First-principles data

Calculations on tetragonal Mg2KRbSb2 (space group P4mm) with HLE17 yield an average electron effective mass of 0.31 m_e.
Calculations on rhombohedral ZnBaS2O8 (space group R-3) with r²SCAN yield an average electron effective mass of 0.53 m_e.
With rVV10, we obtain for trigonal Sn2Hf3SSe9 (space group P3m1) an average electron effective mass of 0.44 m_e.
With TASK, we obtain for RbPbIrH6 (space group P3m1) an average electron effective mass of 0.79 m_e.
Calculations on tetragonal ZnLi2GeTe4 (space group I-4) with PBEsol yield an average electron effective mass of 0.54 m_e.
Calculations on hexagonal Y2CS (space group P63/mmc) with HSE06 yield an average electron effective mass of 0.27 m_e.
Calculations on tetragonal Mg5S4Se (space group I4/mmm) with SG4 (remark: doubtful) yield an average electron effective mass of 0.33 m_e.
Calculations on SrSn2Te3 (space group P-3m1) with TM yield an average electron effective mass of 0.18 m_e.
With r²SCAN, we obtain for SnSiS4 (space group I-4) (remark: doubtful) an average electron effective mass of 0.51 m_e.
Calculations on monoclinic Hg2Tl2RbCsS4 (space group P2) with HSE06 yield an average electron effective mass of 0.52 m_e.
Calculations on Pb3ZnS3Te (space group R3m) with r²SCAN yield an average electron effective mass of 0.46 m_e.
Calculations on LuSnSbO6 (space group P312) with LDA yield an average electron effective mass of 0.32 m_e.